DFT results

Calculations on the third intermediate along the aqueous HF2⁻ etching pathway of SiGe, modeled as Si-Ge bond cleavage in the SiH2(GeH3)-GeH3 cluster (4 further explicit waters, etchant at 1 mol/L, associative path; at this point: with the bond broken and a new group on the center) with ωB97M-V/SMD//B3LYP-D4 yield a q_IAO(central Si) of 0.99 e and an IAO partial charge of the leaving germanium atom of -0.33 e.
Calculations on a single Bi atom adsorbed on clean GaN(10-10) with r2SCAN+rVV10 yield a shortest interatomic distance to N at the top of the lowest hopping barrier of 2.54 Å, a h_TS of the easiest hop (zero at the clean surface's outermost atom) of 1.94 Å, a q_Bader at the saddle point of the easiest hop of 0.39 e and an unsigned Hirshfeld spin moment of the adatom in the transition state for the easiest hop of 0.30 Bohr magnetons.
Calculations on a C atom (bonded to 2 H, O and C) of intact adsorbed EtOH on bare β-Ga2O3(010) (coverage 0.73 per nm²) with r2SCAN ΔSCF on r2SCAN+rVV10 geometries (remark: its lab check passed, but had no case like this; the surface is metastable, as it has a lower form) yield an E_B(C 1s) (adsorbate-free surface E_vac = 0, calibrated to one experimental line) of 292.63 eV.
Calculations on a defect pair of a substitutional Al impurity at the Si site and antisite C on the Si sublattice (Al_Si–C_Si) in beta-silicon carbide (3C polytype, charge -1, Cs symmetry, atom: the defect's C, with 4 C as neighbours) with r²SCAN yield an ω_E (stiffest axis, all other atoms clamped) of 716 1/cm, a single-atom vibrational frequency along the axis of intermediate stiffness with all other atoms frozen of 674 1/cm and a ν̃_E (softest axis, all other atoms fixed) of 670 1/cm.
With r²SCAN, we obtain for Hf0.5Zr0.5O2:(Ga,F) in the polar Pca2₁ phase, 3.12% cation-site Ga and 1.56% anion-site F (σ = 0, Zr16Hf15GaO63F SQS (one configuration), monodomain, direction 1 = longest axis, direction 3 = +P defined from the fluorite structure) (remark: not checked against measurements) a 33 component of the piezoelectric stress tensor e of -1.42 C/m², a 31 component of the piezoelectric stress tensor e of -2.08 C/m², a 32 component of the piezoelectric stress tensor e of -1.67 C/m², a 15 component of the piezoelectric stress tensor e of -0.38 C/m² and a 24 component of the piezoelectric stress tensor e of 0.69 C/m².
With RPBE on rescaled r2SCAN geometries, we obtain for a self-supporting film (orientation (01-12), thickness 0.85 nm) of Pt2Al3 intermetallic in P-3m1 (number of atomic layers: 12, T: 300 K, transport axis: [01-1-1]) (remark: not checked against measurements) a width-normalized ballistic conductance at ΔE_F = -0.2 eV of 3.85 G₀/nm, a width-normalized ballistic conductance at ΔE_F = -0.1 eV of 3.90 G₀/nm, a width-normalized ballistic conductance at ΔE_F = +0.1 eV of 3.38 G₀/nm and a width-normalized ballistic conductance at ΔE_F = +0.2 eV of 2.80 G₀/nm.
With r²SCAN, we obtain for a substitutional Sb impurity at the Be site (Sb_Be) in α-beryllium oxide (charge state +3) (remark: its structure depends on the supercell's size) an off-center displacement of Sb of 0.21 Å.
With r2SCAN on r2SCAN+rVV10 geometries, we obtain for a surface Pt atom (bonded to O and 9 Pt, and to C of the adsorbate; 0.9 Å below the adsorbate-free surface's top heavy atom) beside the adsorbed product of the step Ru(dmbd)(CO)3 → C9H9O3Ru* + H* (Ru(dmbd)(CO)3 dissociates at a C-H bond of one of the diene's methyls; dmbd = 2,3-dimethylbutadiene) on Pt(111) surface with a 1/4 ML (2×2) oxygen overlayer in fcc hollow sites (surface concentration Γ = 0.94 nm⁻²) (remark: the program warned about the relaxation's electronic state; the product may have lower forms) a ground-state q_Bader(Pt) of 0.23 e and an atoms-in-molecules (AIM) charge on Pt with the core vacancy present and its charge counted of 0.25 e.